Q: What does r²SCAN give for N on O's site in YAG (Y3Al5O12) (Ia-3d)?
A: The Q_Bader(N), q = +3 is -0.13 e.

Q: What does r²SCAN+rVV10 give for N_i in rock-salt PbSe (Fm-3m, no. 225)?
A: The Q_Bader(N), q = -1 is -1.25 e.

Task: estimate the r²SCAN result for N_i in zeta-Nb2O5 (remark: the guest may have taken a host atom's site; this charge state isn't settled).
Answer: Q_Bader(N), q = +5 0.94 e